Calculated properties

formula, case, method, remark, absolute height of the 1st of 3 peaks in the oxygen K-edge absorption spectrum [Mb], "O K-edge XANES peak height (absolute cross section, 2nd of 3 peaks) [Mb]", "σ_peak (O K-edge XAS, peak 3 of 3) [Mb]"
amorphous InGaZnO4 (cooled at 270 K/ps), "O atom (neighbours Zn at 1.89 Å (which has 4 O), Zn at 1.97 Å (5 O), In at 2.09 Å (6 O)), defect-free, quenched sample 2, 1 eV broadening, energy scale calibrated to ZnO's measured peak", r2SCAN with half a core hole, not checked against measurements; a learned potential made the glass, 0.91, 1.02, 0.48